DFT-r2SCAN predicts that the (0001) surface of Y5Si3 (P63/mcm) (remark: on (0001), C next to Y, H to Si and Y) has a barrier to splitting adsorbed CH4 in r2SCAN of 0.91 eV, a barrier to splitting gaseous CH4 in r2SCAN of 0.621 eV and a transition-state energy for splitting CH4 in r2SCAN of 0.62 eV. DFT-r2SCAN predicts that CuKSn₃ (103) (I4mm) (remark: on the first side of (103), next to Cu) has a barrier to splitting adsorbed CH4 in r2SCAN of 1.63 eV, a barrier to splitting gaseous CH4 in r2SCAN of 1.491 eV and a transition-state energy for splitting CH4 in r2SCAN of 1.49 eV. DFT-r2SCAN predicts that the (110) surface of chalcopyrite CuGaTe2 (I-42d) (remark: on (110), C next to Ga, H to Ga and Te) has a barrier to splitting adsorbed CH4 in r2SCAN of 1.97 eV, a barrier to splitting gaseous CH4 in r2SCAN of 1.887 eV and a transition-state energy for splitting CH4 in r2SCAN of 1.89 eV. DFT-r2SCAN gives ordered Ga₀.₂Al₀.₈Sb (010) (Imm2) (remark: on (010), C next to Al, H to Al and Sb) a barrier to splitting adsorbed CH4 in r2SCAN of 1.53 eV, a barrier to splitting gaseous CH4 in r2SCAN of 1.447 eV, an energy of CH4's fragments side by side in r2SCAN of 0.54 eV and a transition-state energy for splitting CH4 in r2SCAN of 1.45 eV. DFT-r2SCAN gives B2 CdEu (110) (remark: on (110), C next to Eu, H to Cd and Eu) a barrier to splitting adsorbed CH4 in r2SCAN of 1.22 eV, a barrier to splitting gaseous CH4 in r2SCAN of 1.081 eV and a transition-state energy for splitting CH4 in r2SCAN of 1.08 eV. DFT-r2SCAN gives AuMgY (112̄1) (P6̄2m) (remark: on the MgAu side of (11−21), next to Y) a barrier to splitting adsorbed CH4 in r2SCAN of 1.06 eV, a barrier to splitting gaseous CH4 in r2SCAN of 0.899 eV and a transition-state energy for splitting CH4 in r2SCAN of 0.90 eV. DFT-r2SCAN gives Ga₃Ru₂Sm₃ (010) (Cmcm) (remark: on (010), C next to Sm, H to Ru and Sm) a barrier to splitting adsorbed CH4 in r2SCAN of 0.59 eV, a barrier to splitting gaseous CH4 in r2SCAN of 0.392 eV, an energy of CH4's fragments side by side in r2SCAN of -0.47 eV and a transition-state energy for splitting CH4 in r2SCAN of 0.39 eV. DFT-r2SCAN gives La₄O₃₀Si₄Ti₉ (101̄) (C2/m) (remark: on (10−1), nearest to Si) a barrier to splitting adsorbed CH4 in r2SCAN of 1.05 eV, a barrier to splitting gaseous CH4 in r2SCAN of 0.809 eV and a transition-state energy for splitting CH4 in r2SCAN of 0.81 eV. DFT-r2SCAN gives LaMo₆S₈ (112̄0) (R3̄) (remark: on (11−20), C next to Mo, H to Mo and S) a barrier to splitting adsorbed CH4 in r2SCAN of 1.39 eV, a barrier to splitting gaseous CH4 in r2SCAN of 1.145 eV and a transition-state energy for splitting CH4 in r2SCAN of 1.14 eV. DFT-r2SCAN gives Ir₂O₇Sr₂ (111) (Fd3̄m) (remark: on the second side of (111), nearest to O) a barrier to splitting adsorbed CH4 in r2SCAN of 0.06 eV and a transition-state energy for splitting CH4 in r2SCAN of -0.20 eV. DFT-r2SCAN predicts that AlNi₅Sc₁₂ (100) (Immm) (remark: on (100), next to Sc) has a barrier to splitting adsorbed CH4 in r2SCAN of 0.37 eV, a barrier to splitting gaseous CH4 in r2SCAN of 0.244 eV and a transition-state energy for splitting CH4 in r2SCAN of 0.24 eV. DFT-r2SCAN predicts that Rh₂SiY₂ (111̄) (C2/c) (remark: on (11−1), C next to Rh and Y, H to Rh) has a barrier to splitting adsorbed CH4 in r2SCAN of 0.88 eV, a barrier to splitting gaseous CH4 in r2SCAN of 0.66 eV and a transition-state energy for splitting CH4 in r2SCAN of 0.66 eV.